{"formula": "TlCuMnS2", "sg": "I-4m2", "xc": "DFT-r2SCAN", "magnetic moment [μB/atom]": 0.00}
{"formula": "Au1 Ba1 Si1", "sg": "P63/mmc, #194", "xc": "r2SCAN+rVV10", "magnetic moment [μB/atom]": 0.00}
{"formula": "Cu2 La1 Sb2 Sr1", "sg": "P-3m1, #164", "xc": "DFT-r2SCAN", "magnetic moment [μB/atom]": 0.00}
{"formula": "Hg1 Na2 Pb1", "sg": "Fm-3m, #225", "xc": "r2SCAN+rVV10", "magnetic moment [μB/atom]": 0.00}